Computed values

PET-OMAD-S (machine-learned potential) run on monoclinic HfTaNb4N6 in Pm, No. 6, -1.2% uniaxial strain along [010] finished: elastic strain energy = 1.826 meV per atom, σ (uniaxial, tension positive) = -4.762 GPa
GGA-PBE run on orthorhombic CrVS4 in Cmmm, No. 65, on the lattice of CrMnS4 finished: total magnetic moment per atom = 0.51 μB per atom
EAM (force field) run on trigonal CoAgAl2 in P3m1, No. 156 (remark: doubtful: it relaxed to a cell whose proportions differ from the given one's by over 8%) finished: atomic volume = 15.4 A^3/atom
LAK run on tetragonal ScPb2TaO6 in P4/mmm, No. 123 (remark: doubtful) finished: electron band mass = 0.49 mₑ
PET-OMat-S (machine-learned potential) run on tetragonal SrAg2As2 in P4/nmm, No. 129 (remark: without LO-TO splitting) finished: highest optical phonon frequency at Γ = 199 1/cm
rev-vdW-DF2 run on monoclinic Ni2GeSi in Cm, No. 8 finished: DOS within ~0.4 eV of EF = 0.278 states/eV per atom
GGA-PBE run on monoclinic Ga3P2As in Cc, No. 9, -1% biaxial strain in the (001) plane finished: electron band mass = 0.07 mₑ
MACE-MPA-0 (machine-learned potential) run on orthorhombic zirconium diantimonide in Fddd, No. 70, -0.75% biaxial strain in the (100) plane finished: elastic strain energy = 1.476 meV per atom, average in-plane stress (tensile positive) = -1.405 GPa
GGA-PBEsol run on TaNbB2 in Amm2 finished: atomic volume = 11.1 A^3/atom
GGA-PBE run on monoclinic LaYAl2O6 in Pm, No. 6 (remark: doubtful) finished: hole effective mass (harmonic mean over directions) = 1.841 mₑ
PET-OMat-S (machine-learned potential) run on monoclinic HfNbN2 in C2/m, No. 12, +2.4% uniaxial strain along [100] finished: elastic strain energy = 7.126 meV per atom, σ (uniaxial, tension positive) = 8.229 GPa
GGA-PBE run on monoclinic Au2BiSbS4 in Cc, No. 9, +1.5% uniaxial strain along [001] (remark: doubtful: the cell may not be fully relaxed) finished: a-axis lattice constant = 18.69 Å, unit-cell edge length b = 4.222 Å, cell parameter along the c axis = 14.42 Å, ρ = 5.184 g cm⁻³, longest Bi–neighbour distance in the first coordination sphere = 2.928 Å, average Poisson strain = -0.302 %
GGA-PBEsol run on triclinic H2ZnSO5 in P-1, No. 2, -3.6% biaxial strain in the (100) plane finished: theoretical E_gap = 4.66 eV
PBE+D3(BJ) run on trigonal ReSeTe in P3m1, No. 156 finished: heat of formation = 0.06 eV/atom
HSE06 hybrid DFT run on GeBiSbTe4, 2D slab, +1% biaxial strain in its plane finished: theoretical minimum direct energy gap = 0.742 eV
GGA-PBE run on orthorhombic K2Au4CdS4 in Ibam, No. 72, +0.5% biaxial strain in the (010) plane (remark: doubtful) finished: hole effective mass (harmonic mean over directions) = 1.605 mₑ